Computed values

compound & space group & functional & remark & result \\
\hline
VNBr$_{2}$ & Imm2 & r2SCAN+rVV10 & - & calculated density 4.37 g/cm3; formation energy ΔE$_{cp}$ relative to the most competing phases 369 meV atom⁻¹; cohesion energy 3.83 eV/atom \\
NaLi$_{2}$BiS$_{3}$ & P3m1 & r2SCAN+rVV10 & - & net spin moment 0.00 μ_B/atom \\
Ba$_{2}$Si$_{5}$N$_{8}$ & R3m & r²SCAN & - & formation enthalpy -1.31 eV/atom \\
Sc2Pd2In & P4/mbm & the RPA on formation and cohesion (on PBEsol's orbitals) & from fcc In & ΔE$_{f}$^RPA -0.86 eV/atom \\